Simulation summary

PBE+D3 gives ordered Cd0.2Zn0.8Se [I-4m2] (-1% (100) biaxial strain) a hole effective mass (harmonic mean over directions) of 0.221 m0, an energy relative to the unstrained structure of 1.635 meV/atom and an average in-plane stress (tensile positive) of -1.130 GPa.
MACE-MPA-0 (machine-learned potential) predicts that ordered InGa0.5Al0.5O3 [P-6m2] has a cell volume per atom of 11.6 Å3/atom.
LDA gives ordered Cd0.5Zn0.5O [P-4m2] (under +1.5% shear between [110] and [001]) a frequency of the lowest Γ-point optical mode (negative values denote imaginary frequencies) of 94.71 cm^-1.
r2SCAN+rVV10 predicts that Ge2Ga2Te5 [P-3m1] (+1% (0001) biaxial strain) (remark: doubtful) has a density of states within about 0.2 eV of the Fermi energy of 0.316 states/eV per atom and an energy relative to the unstrained structure of 1.576 meV/atom.